1. ceria (cerium(IV) oxide) (space group Fm-3m), (111)-plane biaxial strain: +0.5%: optPBE-vdW energy relative to the unstrained cell 0.355 meV/atom, mean in-plane stress, positive in tension 1.040 GPa